ordered Sn₀.₂₅Si₀.₇₅O₂ in Immm, orthorhombic
functional: PBE
remark: doubtful: the cell and its end members may not have kept one structure
alloy formation enthalpy from the P42/mnm parent compounds SnO₂ and SiO₂: 125.6 meV atom⁻¹